Computed values

| Formula | Symmetry | Method | Spin magnetic moment μS on the europium atom [Bohr magnetons] |
|---|---|---|---|
| EuIrGe3 | No. 107 | r2SCAN+D4 | 6.75 |